When the reaction O-W(NtBu)2(NMe2)* + NH3 → O-W(NtBu)(NH2)(NHtBu)(NMe2)* (addition across a double bond; following O-H* + W(NtBu)2(NMe2)2 → O-W(NtBu)2(NMe2)* + HNMe2; the grafted W is bonded to one O of the surface) on α-cristobalite SiO2(101) at a hydroxyl coverage of 4.9 nm⁻² (one OH per silanol Si) (computational cell spanning 1.63 nm^2) is calculated with transition-state theory on HSE06-D3(BJ)//r²SCAN+rVV10 (remark: not checked against measurements), the log10 of the number of barrier crossings per second per free site from the gas at 1 Torr and 100 °C is -10.6, the log10 of the number of barrier crossings per second per free site from the gas at 1 Torr and 200 °C is -7.9, the log10 of the number of barrier crossings per second per free site from the gas at 1 Torr and 300 °C is -6.2 and the log10 of the number of barrier crossings per second per free site from the gas at 1 Torr and 400 °C is -4.9.